HfZrO4 (Pc), Al on Hf's site next to Si on Hf's site, polar orthorhombic phase, Hf and Zr in alternate (001) planes, charge 0, spin 1/2, about C1 symmetry, nucleus: Zr with 7 O at 2.02 to 2.37 Å, 2.15 Å from the atom with the most spin
functional: HSE
remark: a lower, rearranged state exists
⁹¹Zr quadrupole coupling constant C_Q: 34.7 MHz
EFG asymmetry parameter η: 0.85
atomic spin population (Voronoi partitioning): -0.009 electrons
s-orbital spin population in the atom's PAW sphere: -0.002 electrons
d-orbital spin population in the atom's PAW sphere: -0.007 electrons

monoclinic ZrO2 (P21/c), Cr atom occupying a Zr lattice site, charge -1, spin 3/2, about C1 symmetry, nucleus: Zr with 7 O at 2.05 to 2.27 Å, 3.12 Å from the atom with the most spin
functional: PBEsol on HSE06 geometries
remark: not checked against measurements
⁹¹Zr quadrupole coupling constant C_Q: -22.7 MHz